DFT results

Q: What does DFT-PBEsol give for LuVGe4 (space group F222) (on the lattice of ScVGe4)?
A: The mean NN distance is 2.628 Å and the mean Lu-site bond distance (CN = 10) is 2.787 Å.

Task: estimate the DFT-PBEsol result for AuPdSn2 (space group P-31m) (at the lattice parameters of AuCuSn2).
Answer: mean NN distance 2.691 Å and mean Pd-site bond distance (CN = 8) 2.736 Å

Task: estimate the DFT-r2SCAN result for Pb2HfZrO6 (space group Fm-3m) (at the lattice parameters of Pb2HfTiO6).
Answer: mean NN distance 2.174 Å and mean Zr-site bond distance (CN = 6) 2.023 Å

Q: What does DFT-r2SCAN give for VB (space group Cmcm) (at the lattice parameters of MoB)?
A: The mean NN distance is 2.085 Å and the mean V-site bond distance (CN = 7) is 2.358 Å.

Task: estimate the DFT-PBEsol result for Pb3ZrTi2O9 (space group Pm) (+2.25% biaxial strain in the (001) plane, other dimensions held).
Answer: mean NN distance 2.018 Å, minimum first-shell distance around Pb 2.377 Å and maximum distance from Pb to its first-shell neighbors 2.915 Å

Task: estimate the DFT-r2SCAN result for Nb5MoC3O3 (space group P3m1) (on the lattice of Nb5MoC3N3).
Answer: mean NN distance 2.168 Å and mean O-site bond distance (CN = 6) 2.265 Å

Task: estimate the DFT-r2SCAN result for HfZrTiSiO8 (space group P2) (ε_biax = +2% in the (100) plane, all other strains zero).
Answer: mean NN distance 1.905 Å, minimum first-shell distance around O 1.820 Å and maximum distance from O to its first-shell neighbors 2.379 Å

Task: estimate the r2SCAN+rVV10 result for Ge2C3 (space group R3m) (-2.25% biaxial strain in the (0001) plane, other dimensions held).
Answer: mean NN distance 1.762 Å, minimum first-shell distance around Ge 1.842 Å and maximum distance from Ge to its first-shell neighbors 2.500 Å

Q: What does DFT-r2SCAN give for RbBiF4 (space group R-3m) (on the lattice of KBiF4)?
A: The mean NN distance is 2.364 Å and the mean Rb-site bond distance (CN = 8) is 2.767 Å.

Task: estimate the DFT-PBEsol result for Pt3IrAl4 (space group R3) (+2% axial strain along [0001] at fixed cross-section).
Answer: mean NN distance 2.582 Å, minimum first-shell distance around Pt 2.584 Å and maximum distance from Pt to its first-shell neighbors 3.056 Å

Q: What does DFT-PBEsol give for WCo3PtPd3 (space group P-4m2) (at the lattice parameters of WCo3PtNi3)?
A: The mean NN distance is 2.482 Å and the mean Pd-site bond distance (CN = 12) is 2.547 Å.

Task: estimate the DFT-PBEsol result for AgInO3 (space group R3m) (on the lattice of CuInO3).
Answer: mean NN distance 1.985 Å and mean Ag-site bond distance (CN = 5) 1.962 Å